At the LDA level, SrHOI in P6_3mc shows a mean clamped-ion dielectric constant of 3.554, a direction-averaged n(0) of 1.885 and an extraordinary minus ordinary refractive index of -0.012.

At the AK13 level, Hf3TiO8 in C2/m (-2.4% biaxial strain in the (001) plane, other dimensions held) shows a mean clamped-ion dielectric constant of 4.779 and a direction-averaged n(0) of 2.186.

According to N12, ilmenite MgTiO3 (-1.2% strain applied along the [1-100] axis) has a mean clamped-ion dielectric constant of 4.678 and a direction-averaged n(0) of 2.163. Experiment gives unstrained MgTiO3 (geikielite (hexagonal), R-3) a refractive index of 2.19 (mean index).

At the PBEsol level, YSc2Al2N5 in Cm shows a mean clamped-ion dielectric constant of 8.884 and a direction-averaged n(0) of 2.981.